{"compound": "decomposition of adsorbed SiCl3N(C(CH3)(NCH3))(CH3) to adsorbed Me-amd and SiCl3 on Ni-terminated δ-phase Ni2Si(100) (lattice parameters b < a < c)", "system": "Me-amd: N,N'-dimethylacetamidinate", "method": "harmonic transition-state theory on RPBE//rev-vdW-DF2", "remark": "a lower, chelated state may have been missed; DFT didn't follow the whole path; further bonds break past the saddle; the reactant is unbound in this method, so this means little", "log10 of the forward rate constant in s⁻¹ (200 °C)": 4.7, "log10 of the forward rate constant in s⁻¹ (300 °C)": 6.0, "log10 of the forward rate constant in s⁻¹ (400 °C)": 6.9}
{"compound": "CF3CCHC(CF3)O(ads) → CF3CCHC(CF2)O(ads) + F(ads) on Al-terminated θ-phase CuAl2(001)", "method": "harmonic transition-state theory on optB88-vdW//rev-vdW-DF2", "remark": "the same calculation in rev-vdW-DF2 missed its lab check on barriers; the surface itself rearranges", "log10 of the forward rate constant in s⁻¹ (200 °C)": 9.4, "log10 of the forward rate constant in s⁻¹ (300 °C)": 10.1, "log10 of the forward rate constant in s⁻¹ (400 °C)": 10.6}
{"compound": "SiIN(C(CH3)(NCH3))(CH3)* → Me-amd* + SiI* on the Si-terminated NiSi2(111) surface", "system": "Me-amd: N,N'-dimethylacetamidinate", "method": "harmonic transition-state theory on optB88-vdW//rev-vdW-DF2", "remark": "the same calculation in rev-vdW-DF2 missed its lab check on barriers; a lower path, on which other bonds change too, may exist", "log10 of the forward rate constant in s⁻¹ (200 °C)": 4.6, "log10 of the forward rate constant in s⁻¹ (300 °C)": 6.1, "log10 of the forward rate constant in s⁻¹ (400 °C)": 7.1, "log10 of the backward rate constant in s⁻¹ (300 °C, per site at unit coverages)": 5.5}
{"compound": "Langmuir–Hinshelwood step cyclo[CCH(O)CH2CH2CCHCH2CH2](a) + O(a) → cyclo[CCH(O)CH2CH2CCHCH2CH](a) + OH(a) over Rh(111)", "method": "harmonic transition-state theory on optB88-vdW//rev-vdW-DF2", "remark": "the same calculation in rev-vdW-DF2 missed its lab check on barriers; only an estimate, as no saddle converged", "log10 of the forward rate constant in s⁻¹ (200 °C, per site at unit coverages)": 2.5, "log10 of the forward rate constant in s⁻¹ (300 °C, per site at unit coverages)": 4.4, "log10 of the forward rate constant in s⁻¹ (400 °C, per site at unit coverages)": 5.7, "log10 of the backward rate constant in s⁻¹ (300 °C, per site at unit coverages)": 3.0}
{"compound": "reaction SiCl* + H* → HCl* + Si* on Ru/Si-terminated CsCl-type RuSi(110)", "method": "harmonic transition-state theory on rev-vdW-DF2", "remark": "this method missed its lab check on barriers", "log10 of the forward rate constant in s⁻¹ (200 °C, per site at unit coverages)": -2.9, "log10 of the forward rate constant in s⁻¹ (300 °C, per site at unit coverages)": -0.1, "log10 of the forward rate constant in s⁻¹ (400 °C, per site at unit coverages)": 1.8, "log10 of the backward rate constant in s⁻¹ (300 °C, per site at unit coverages)": 11.8}
{"compound": "CH2C(C)O* + O* -> CHC(C)O* + OH* on Mo (110)", "method": "harmonic transition-state theory on RPBE//rev-vdW-DF2", "log10 of the forward rate constant in s⁻¹ (200 °C, per site at unit coverages)": -6.1, "log10 of the forward rate constant in s⁻¹ (300 °C, per site at unit coverages)": -2.8, "log10 of the forward rate constant in s⁻¹ (400 °C, per site at unit coverages)": -0.5, "log10 of the backward rate constant in s⁻¹ (300 °C, per site at unit coverages)": 8.2}
{"compound": "the reaction cyclo[CH2CH2CH2CH2CH2CH]* → cyclo[CH2CH2CH2CH2CHCH]* + H* on Co(0001)", "method": "harmonic transition-state theory on rev-vdW-DF2", "remark": "this method missed its lab check on barriers", "log10 of the forward rate constant in s⁻¹ (200 °C)": 11.1, "log10 of the forward rate constant in s⁻¹ (300 °C)": 11.4, "log10 of the forward rate constant in s⁻¹ (400 °C)": 11.7, "log10 of the backward rate constant in s⁻¹ (300 °C, per site at unit coverages)": 6.8}
{"compound": "CHCC(ads) → CH(ads) + C2(ads) on mixed-terminated (Co/Si) CoSi2(110)", "method": "harmonic transition-state theory on RPBE//rev-vdW-DF2", "log10 of the forward rate constant in s⁻¹ (200 °C)": -3.6, "log10 of the forward rate constant in s⁻¹ (300 °C)": -0.7, "log10 of the forward rate constant in s⁻¹ (400 °C)": 1.3, "log10 of the backward rate constant in s⁻¹ (300 °C, per site at unit coverages)": 2.9}
{"compound": "the reaction AlH3Cl* → AlH2Cl* + H* on Ru(0001)", "method": "harmonic transition-state theory on r2SCAN+rVV10//rev-vdW-DF2", "remark": "the same calculation in rev-vdW-DF2 missed its lab check on barriers", "log10 of the forward rate constant in s⁻¹ (200 °C)": 13.0, "log10 of the forward rate constant in s⁻¹ (300 °C)": 13.1, "log10 of the forward rate constant in s⁻¹ (400 °C)": 13.1, "log10 of the backward rate constant in s⁻¹ (300 °C, per site at unit coverages)": 13.0}
{"compound": "SiHI(ads) → SiH(ads) + I(ads) on Si-terminated IrSi(011) (axes b < a < c)", "method": "harmonic transition-state theory on RPBE//rev-vdW-DF2", "log10 of the forward rate constant in s⁻¹ (200 °C)": 8.7, "log10 of the forward rate constant in s⁻¹ (300 °C)": 9.4, "log10 of the forward rate constant in s⁻¹ (400 °C)": 9.9, "log10 of the backward rate constant in s⁻¹ (300 °C, per site at unit coverages)": 8.4}
{"compound": "the reaction CpH* → (Cp)* + H* on Si-terminated TaSi2(10-12)", "method": "harmonic transition-state theory on RPBE//rev-vdW-DF2", "remark": "a much lower path may exist", "log10 of the forward rate constant in s⁻¹ (200 °C)": 4.7, "log10 of the forward rate constant in s⁻¹ (300 °C)": 6.3, "log10 of the forward rate constant in s⁻¹ (400 °C)": 7.5, "log10 of the backward rate constant in s⁻¹ (300 °C, per site at unit coverages)": 5.0, "log10 of the reaction probability per collision from the gas (300 °C)": -11.2}
{"compound": "Ir(CH2CCH2)(ads) → Ir(ads) + CH2CCH2(ads) on Ir(211)", "method": "harmonic transition-state theory on rev-vdW-DF2", "remark": "this method missed its lab check on barriers", "log10 of the forward rate constant in s⁻¹ (200 °C)": 3.6, "log10 of the forward rate constant in s⁻¹ (300 °C)": 5.3, "log10 of the forward rate constant in s⁻¹ (400 °C)": 6.4, "log10 of the backward rate constant in s⁻¹ (300 °C, per site at unit coverages)": 6.8}
{"compound": "detachment of acac from SiH3 in SiH3OC(CH3)(CHC(CH3)(O))* on Cu(111), with both fragments remaining adsorbed", "system": "acac: acetylacetonate", "method": "harmonic transition-state theory on RPBE//rev-vdW-DF2", "remark": "a lower, chelated state may have been missed; it probably has a faster way to split; the reactant is unbound in this method, so this means little", "log10 of the forward rate constant in s⁻¹ (200 °C)": 6.3, "log10 of the forward rate constant in s⁻¹ (300 °C)": 7.4, "log10 of the forward rate constant in s⁻¹ (400 °C)": 8.2}
{"compound": "elementary step Ti(CH3)Cl3* → Ti(CH2)Cl3* + H* at the N/Ti-terminated (100) surface of TiN", "method": "harmonic transition-state theory on RPBE//rev-vdW-DF2", "log10 of the forward rate constant in s⁻¹ (200 °C)": -1.5, "log10 of the forward rate constant in s⁻¹ (300 °C)": 0.9, "log10 of the forward rate constant in s⁻¹ (400 °C)": 2.7, "log10 of the backward rate constant in s⁻¹ (300 °C, per site at unit coverages)": 8.4, "log10 of the reaction probability per collision from the gas (300 °C)": -4.5}
{"compound": "reaction Al(iPr-amd)Cl* → Al(iPr-amd)* + Cl* on Al/Ni-terminated NiAl(110)", "system": "iPr-amd: N,N'-diisopropylacetamidinate", "method": "harmonic transition-state theory on r2SCAN+rVV10//rev-vdW-DF2", "remark": "the same calculation in rev-vdW-DF2 missed its lab check on barriers", "log10 of the forward rate constant in s⁻¹ (200 °C)": 8.7, "log10 of the forward rate constant in s⁻¹ (300 °C)": 9.4, "log10 of the forward rate constant in s⁻¹ (400 °C)": 9.9, "log10 of the backward rate constant in s⁻¹ (300 °C, per site at unit coverages)": 11.4}
{"compound": "Al(CH3)3(ads) → Al(CH3)2(ads) + CH3(ads) on mixed-terminated (Al/Sc) Al3Sc(111)", "method": "harmonic transition-state theory on rev-vdW-DF2", "remark": "this method missed its lab check on barriers", "log10 of the forward rate constant in s⁻¹ (200 °C)": 9.8, "log10 of the forward rate constant in s⁻¹ (300 °C)": 10.2, "log10 of the forward rate constant in s⁻¹ (400 °C)": 10.4, "log10 of the backward rate constant in s⁻¹ (300 °C, per site at unit coverages)": 7.5, "log10 of the reaction probability per collision from the gas (300 °C)": 0.0}